Calculated properties

With HSE06, we obtain for NbAu (#123) an elastic Debye temperature of 308.2 K.

With PBEsol, we obtain for Sr2CoAl (#160) an elastic Debye temperature of 156.3 K.